K2PbP4O12 (I-4): theory against experiment

Density. In the lab it is 3.524 g/cm³ (tetragonal, X-ray diffraction). Calculations give 3.53 g/cm³ with r2SCAN meta-GGA.